Computed values

Compound & Symmetry & Case & Functional & Remark & Result \\
\hline
Q³ α-cristobalite SiO2(101) surface (4.9 SiOH nm⁻²) & - & band of the antisymmetric Al-O stretch of OH bonded to Al (mixed with the bend of OH bonded to Si; one mode per cell) at the reacting site before the step Al-O-H* + Hf(NMe2)4 → Al-O-Hf(NMe2)3* + HNMe2 (earlier: AlMe3 monomer binds at O-H and loses Me as CH4, then H2O replaces the grafted group's Me with OH, releasing CH4 (twice)), slab model with a cell area of 1.6 nm² & rev-vdW-DF2 & not checked against measurements & absolute IR intensity A per cell (E-field perpendicular to the surface) 48 km/mol \\
non-crystalline In–Ga–Zn oxide with [In]:[Ga]:[Zn] = 4:2:3 & - & In atom (neighbours O at 2.10, 2.13, 2.15, 2.15 and 2.20 Å; nearest metal Zn at 3.24 Å; 2.14 Å from the defect) at an O vacancy (charge +2; the missing O was bonded to 2 In, 1 Ga and 1 Zn; nearest metals In at 2.1 Å, Zn at 2.3 Å, Ga at 2.5 Å, In at 2.7 Å and In at 3.4 Å) & LAK on r²SCAN geometries & such values missed their lab check, which had only other elements; a learned potential made the glass & ¹¹⁵In quadrupolar coupling constant C_Q 236 MHz; asymmetry η_Q of the quadrupole coupling tensor 0.19 \\
Si on Al's site near the interface of Al2O3 on Si(001) & - & interface 2 (bottom Si(001) face against a-Al2O3), d = 1.6 Å into the Al2O3, site bonded to 4 O atoms & TASK & one site in one model; shallow levels aren't counted & stable charge q for E_V ≤ E_F ≤ E_C of Si 1 e \\
a shorted capacitor of wurtzite Al0.67Sc0.33N (0001) between Mo(110) electrodes & - & 8 cation planes thick, ordered alloy with zigzag chains of the rarer cation, bcc Mo strained to fit the film, abrupt single-domain model, with Ta in place of the metal of the electrode's first plane at its top interface, polarized away from the top interface, at the interface that the polarization points away from & r²SCAN+rVV10 & not checked against measurements & 2D density of Sc(film)···Ta(electrode) close contacts 18.1 per nm²; minimum d(Sc–Ta) across the interface (film Sc, electrode Ta) 2.80 Å; average Sc(film)–Ta(electrode) contact distance 3.40 Å \\
solid In2(hmds)4Cl2 & - & molecular crystal, space group P-1, 2 formula units per primitive cell & rev-vdW-DF2 & - & D_calc 1.385 g cm⁻³ \\
β-Si3N4(0001) with 6.0 Si-H and 6.0 NH per nm² & - & etch step (*N)2(*NH)SiH + HCl(g) → (*N)(*NH)SiHCl + *NH (HCl breaking the Si-N back bond (to *N)), 1.50 nm² cell & r²SCAN+rVV10 & charges from the smooth valence density & summed Bader partial charge of the atoms supplied by the gas (transition state) -0.35 e; combined Bader charge of the atoms originally in the gas phase, with the products still adsorbed -0.33 e \\
clean NiAl(110) surface & - & ordered monolayer of the phosphonic acid C11H25O3P (R-PO(OH)2 → RPO3H* + ½ H2, R = undecyl), areal density 3.46 nm⁻², 2-molecule supercell & r²SCAN+rVV10 on rev-vdW-DF2 geometries & not checked against measurements & energy change per molecule on reaction of the gas with the uncoated surface (negative if energy is released) -3.11 eV; bare-surface work function Φ_0 4.87 eV \\
4H-SiC & P63mc & Be on Si's site next to Cl on C's site, 4H polytype, charge 0, spin 1/2, on the hexagonal site of C and the quasi-cubic site of Si, about C1 symmetry, nucleus: Be with 3 C at 1.80 to 1.81 Å and 1 Cl at 2.23 Å, part of the defect, 3.89 Å from the atom with the most spin & r²SCAN on HSE06 geometries & - & A_iso(⁹Be) -0.02 MHz; dipolar hyperfine coupling constant T of ⁹Be (A∥ = a_iso + 2T) -0.10 MHz; beryllium-9 nuclear quadrupole coupling constant (NQCC) 2.02 MHz; net unpaired spin inside the atomic Voronoi polyhedron 0.003 electrons \\
aniline adsorbed on hydroxylated monoclinic ZrO2(-111), with 2.3 terminal OH, 2.3 bridging OH and 2.3 H2O per nm² & - & non-dissociative adsorption, θ = 0.75 nm⁻² & ωB97M-V//r²SCAN+rVV10 & not checked against measurements & binding energy to the surface (negative if bound) -1.39 eV \\
H_i defect in amorphous Ga-Sn oxide, cation ratio Ga:Sn = 1:1 & - & q = -1, hydroxyl with O–Ga = 1.87 Å and O–Sn = 2.13 Å, next O at 1.52 Å from H & r2SCAN meta-GGA & a learned potential made the glass; this method's wavenumbers just missed their lab check & calculated harmonic O-H stretch frequency 2636 cm⁻¹; oxygen–hydrogen bond length 1.023 Å; net Bader charge of H 0.65 e \\
Ge dangling bond back-bonded to three Ge atoms near the Al2O3/Ge(001) interface & - & 0.6 Å into the Ge from interface 2, the lower (001) face of Ge against Al2O3, total charge +1, reaction: Ge-H → bare Ge + H in a nearby bond & r2SCAN meta-GGA & one path at one site in one model; a carrier stays in the bands, so the reacting atoms have another charge; not checked against measurements & E_a (forward) 1.92 eV; E_a,rev 0.70 eV; reaction energy, ΔE 1.23 eV \\
bare (110)-oriented Mo & - & band of the umbrella of CH3 bonded to three Mo (mixed with the antisymmetric deformation of CH3 bonded to three Mo; one mode per cell) at the reacting site after the step OMe* → O* + CH3* (earlier: OMe is adsorbed alone), slab model with a cell area of 1.1 nm² & r²SCAN+rVV10 & such values missed their lab check in r2SCAN+rVV10; the product may have lower forms & wave number (harmonic) 1294 cm⁻¹; harmonic wavenumber ν̃ of the deuterated analogue (D instead of H) 966 cm⁻¹ \\
CuI + H2O → CuH(OH)I (gas phase, oxidative addition) & - & - & PBE0-D3(BJ)//ωB97X-D3(BJ) & the same calculation in ωB97M-V missed its lab check on transition metals' reaction enthalpies; a species has a lower, rearranged form; a species is a high-lying triplet, not what would really form & ΔH_r(T = 298 K) 225.6 kJ/mol \\
non-crystalline In–Ga–Zn oxide with [In]:[Ga]:[Zn] = 3:1:1 & - & O atom (neighbours Ga at 1.84 Å (which has 4 O), Zn at 2.04 Å (5 O), Zn at 2.17 Å (4 O), In at 2.22 Å (4 O); 2.71 Å from the defect) at an O vacancy (charge 0; the missing O was bonded to 2 In and 2 Zn; nearest metals In at 1.6 Å, In at 1.8 Å, Zn at 2.3 Å, Zn at 2.5 Å and Zn at 3.2 Å) & r²SCAN ΔSCF & not checked against measurements; a learned potential made the glass; includes a lasting rearrangement of the glass & O 1s core-level shift (CLS) from the mean O binding energy in the pristine film 0.07 eV \\
amorphous WO3 & - & reaction W-O + H2S → W-SH + H-O of one molecule with one W-O bond, at one 1.81 Å bond picked as typical, with the attacked W bonded to 4 O, and the leaving O to 2 W at an angle of 124° to the bond, with the molecule beside it, before it reacts & r²SCAN+rVV10 & a learned potential made the glass; its cells are open ones, with large voids & QTAIM charge of the attacked W center 2.88 e; Bader charge on the leaving O atom -1.10 e; Bader charge q of the S from the incoming molecule 0.07 e; Bader effective charge of the H atom that undergoes transfer 0.05 e \\
ferroelectric t-KNbO3(001) (P4mm) between (001)-oriented platinum plates with no voltage across them & - & 16 cation-plane slab terminated by NbO2 at the bottom and KO at the top, Pt electrodes (fcc) strained in-plane to the film, abrupt interfaces, single domain, P up (away from the bottom interface), planes counted starting at the interface P points away from & r²SCAN+rVV10 & not checked against measurements & N(E_F) in cation plane 7 8.6e-05 per eV per cation; N(E_F) in cation plane 8 1.1e-06 per eV per cation; N(E_F) in cation plane 9 5.8e-05 per eV per cation; N(E_F) in cation plane 10 1.1e-06 per eV per cation; N(E_F) in cation plane 11 0.00038 per eV per cation; N(E_F) in cation plane 12 7.9e-06 per eV per cation \\